First-principles data

Crystal  System  Theory  Remark  Result
P substituting for the Si atom at a dangling-bond site (three Si back bonds) near the HfSiO$_{4}$/Si(001) interface  at a depth of 0.7 Å in Si, measured from interface 1 between its upper (001) face and HfSiO$_{4}$  HSE06  one site in one model; not checked against measurements  passivation reaction energy (negative if exothermic) exchanging atoms with black P and Si (Fermi level at mid-gap of Si) -1.45 eV
P-for-Si substitution at a Si dangling bond with three N back-bonds near the interface of Si$_{3}$N$_{4}$ on polar GaN surfaces  N-face (000$\bar{1}$) GaN/a-Si$_{3}$N$_{4}$ interface 2, 5.1 Å into the Si$_{3}$N$_{4}$  HISS  one site in one model; not checked against measurements  passivation reaction energy (negative if exothermic) exchanging atoms with black P and Si (Fermi level at mid-gap of GaN) -0.16 eV
SiO$_{2}$ on strained Si$_{0.75}$Ge$_{0.25}$(001), lattice-matched in-plane to Si  Si dangling bond (backed by two Si and one Ge, a model of the Pb1 centre) with P in place of the Si near the interface, Si$_{0.75}$Ge$_{0.25}$ side of interface 1, d = 1.0 Å  r2SCAN  one site in one model; not checked against measurements  passivation reaction energy (negative if exothermic) exchanging atoms with black P and Si (Fermi level at mid-gap of Si0.75Ge0.25) -1.44 eV
a Si dangling bond (backed by two O and one Si) with P in place of the Si near the interface of SiO2 on Si(001) (model 2)  0.9 Å into the amorphous SiO2 from interface 1  r2SCAN  one site in one model; the defect moves or rebonds away from this site; not checked against measurements  passivation reaction energy (negative if exothermic) exchanging atoms with black P and Si (Fermi level at mid-gap of Si) 2.00 eV